r2SCAN gives TiCuAgF₈ (space group No. 156) a net spin moment of 0.09 μ_B/atom.
HSE06 gives Mn3Ir3Co3Pb2Si (space group Imm2) a net spin moment of 1.36 μ_B/atom.
r2SCAN predicts that the (10-10) surface of CoAlF6 (space group R-3) (7.2 Å film) has a net spin moment of 0.50 μ_B/atom.
HSE06 predicts that a thin film exposing the (001) face of NiAu (about 14 Å thick, with palladium in place of the outermost gold) has a net spin moment of 0.50 μ_B/atom.
HISS predicts that the (100) surface of PtNi2Cu5 (space group I4/mmm) (3.6 Å film) has a net spin moment of 0.25 μ_B/atom.
TASK predicts that DyAsO₄ (space group No. 141) has a net spin moment of 0.83 μ_B/atom.
r2SCAN+rVV10 predicts that MoRuIrO6 (space group P3m1) has a net spin moment of 0.21 μ_B/atom.
vdW-DF2 predicts that V₃Mn₂ReCo₃Pt₃ (space group No. 2) (remark: doubtful) has a net spin moment of 0.42 μ_B/atom.